Calculated properties

HSEsol+SOC predicts that monoclinic CsAgO$_{2}$ [C2/c, monoclinic] has a lowest q = 0 optical phonon frequency ν$_{opt}$ (minus sign if imaginary) of 52.02 cm^-1.
PET-MAD-S 1.6+D3(BJ) (machine-learned potential) gives triclinic tungsten sulfide tetrachloride [P$\bar{1}$, triclinic] (at 2 GPa) a lowest q = 0 optical phonon frequency ν$_{opt}$ (minus sign if imaginary) of 61.09 cm^-1.
SevenNet-l3i5 (machine-learned potential) gives tetragonal ordered In$_{0.2}$Ga$_{0.8}$P [I$\bar{4}$m2, tetragonal] a lowest q = 0 optical phonon frequency ν$_{opt}$ (minus sign if imaginary) of 62.22 cm^-1.
rVV10 gives triclinic CsTaOBrCl$_{3}$ [P1, triclinic] a lowest q = 0 optical phonon frequency ν$_{opt}$ (minus sign if imaginary) of 37.02 cm^-1.
rVV10 predicts that monoclinic ordered In$_{0.5}$Ga$_{0.5}$SeI [Cm, monoclinic] (+1.5% (010) biaxial strain) has a lowest q = 0 optical phonon frequency ν$_{opt}$ (minus sign if imaginary) of 27.07 cm^-1.
HSE06 predicts that Pd2CuSn [I4/mmm] (-1.5% biaxial strain in the (010) plane) has a lowest q = 0 optical phonon frequency ν$_{opt}$ (minus sign if imaginary) of 92.56 cm^-1.
GFN1-xTB (tight binding) predicts that trigonal Sn$_{5}$Si$_{2}$C [P3m1, trigonal] (at 8 GPa) has a lowest q = 0 optical phonon frequency ν$_{opt}$ (minus sign if imaginary) of -29.90 cm^-1.
PBEsol predicts that CaSnO3 [R-3] (-2% biaxial strain in the (0001) plane) has a lowest q = 0 optical phonon frequency ν$_{opt}$ (minus sign if imaginary) of 152.1 cm^-1, a mean electronic dielectric constant ε$_{∞}$ of 3.863, a long-wavelength refractive index n$_{∞}$ averaged over polarisation directions of 1.965 and a signed birefringence (n$_{ε}$ − n$_{ω}$) of -0.069.
r²SCAN+D3(BJ) predicts that rhombohedral CIN [R3m, rhombohedral] has a lowest q = 0 optical phonon frequency ν$_{opt}$ (minus sign if imaginary) of 140.2 cm^-1.
SevenNet-l3i5 (machine-learned potential) predicts that orthorhombic TiTaB$_{2}$ [Amm2, orthorhombic] has a lowest q = 0 optical phonon frequency ν$_{opt}$ (minus sign if imaginary) of 209.4 cm^-1.
SevenNet-0 (machine-learned potential) predicts that trigonal NbSi$_{5}$C$_{4}$Ge$_{2}$ [P3m1, trigonal] has a lowest q = 0 optical phonon frequency ν$_{opt}$ (minus sign if imaginary) of 17.55 cm^-1.
PBEsol predicts that rhombohedral ordered Cs$_{0.5}$K$_{0.5}$Br$_{0.5}$I$_{0.5}$ [R3m, rhombohedral] (under uniaxial strain of +2% in the [0001] direction) has a lowest q = 0 optical phonon frequency ν$_{opt}$ (minus sign if imaginary) of 51.92 cm^-1, a mean electronic dielectric constant ε$_{∞}$ of 2.809, a long-wavelength refractive index n$_{∞}$ averaged over polarisation directions of 1.676 and a signed birefringence (n$_{ε}$ − n$_{ω}$) of 0.010.
r2SCAN predicts that hexagonal FeGa [P6/mmm, hexagonal] has a lowest q = 0 optical phonon frequency ν$_{opt}$ (minus sign if imaginary) of 104.1 cm^-1.
r²SCAN+D3(BJ) predicts that monoclinic AsS$_{2}$ [C2/m, monoclinic] has a lowest q = 0 optical phonon frequency ν$_{opt}$ (minus sign if imaginary) of -107.9 cm^-1.
HSE06 gives tetragonal Sc$_{2}$Pt$_{4}$Cu$_{2}$B [I4/mmm, tetragonal] a lowest q = 0 optical phonon frequency ν$_{opt}$ (minus sign if imaginary) of 65.63 cm^-1.
PET-MAD-S 1.6 (machine-learned potential) predicts that Cs5AgI4 [I4/mmm] has a lowest q = 0 optical phonon frequency ν$_{opt}$ (minus sign if imaginary) of 11.50 cm^-1.
PET-MAD-S 1.6 (machine-learned potential) gives rhombohedral BaPbTe$_{2}$ [R$\bar{3}$m, rhombohedral] a lowest q = 0 optical phonon frequency ν$_{opt}$ (minus sign if imaginary) of 41.53 cm^-1.
PET-OMat-S (machine-learned potential) predicts that tetragonal Na$_{2}$MoOF$_{5}$ [I4mm, tetragonal] has a lowest q = 0 optical phonon frequency ν$_{opt}$ (minus sign if imaginary) of -58.33 cm^-1.
EAM (force field) predicts that 4H-metallic silver [P6$_{3}$/mmc, hexagonal] (under uniaxial strain of -2.4% in the [11$\bar{2}$0] direction) has a lowest q = 0 optical phonon frequency ν$_{opt}$ (minus sign if imaginary) of 50.33 cm^-1.
PBEsol gives LiMgP [R-3m] a lowest q = 0 optical phonon frequency ν$_{opt}$ (minus sign if imaginary) of 140.9 cm^-1, an average κ$_{L}$ at 300 K of 6.277 W/m-K, an in-plane (⊥ c) lattice thermal conductivity at 300 K of 7.164 W/m-K, a c-axis lattice thermal conductivity at 300 K of 4.501 W/m-K, a mean κ$_{lat}$ of the monoisotopic crystal at T = 300 K of 6.410 W/m-K and a mean electronic dielectric constant ε$_{∞}$ of 6.887.
PET-OMat-S (machine-learned potential) predicts that monoclinic Cu$_{2}$HgSnSTe$_{3}$ [Cm, monoclinic] (at 3 GPa) has a lowest q = 0 optical phonon frequency ν$_{opt}$ (minus sign if imaginary) of 26.67 cm^-1.
PBEsol predicts that CdHOBr [P63mc] (+3% biaxial strain in the (0001) plane) has a lowest q = 0 optical phonon frequency ν$_{opt}$ (minus sign if imaginary) of 32.64 cm^-1, a mean electronic dielectric constant ε$_{∞}$ of 4.386, a long-wavelength refractive index n$_{∞}$ averaged over polarisation directions of 2.094 and a signed birefringence (n$_{ε}$ − n$_{ω}$) of -0.073.
MACE-MPA-0 (machine-learned potential) gives monoclinic Sr$_{4}$CdSnP$_{2}$As$_{2}$ [Pm, monoclinic] a lowest q = 0 optical phonon frequency ν$_{opt}$ (minus sign if imaginary) of 33.85 cm^-1.
r2SCAN predicts that Mn3Ga2Al [Cmmm] (+4.5% shear strain between [010] and [001]) has a lowest q = 0 optical phonon frequency ν$_{opt}$ (minus sign if imaginary) of 154.4 cm^-1.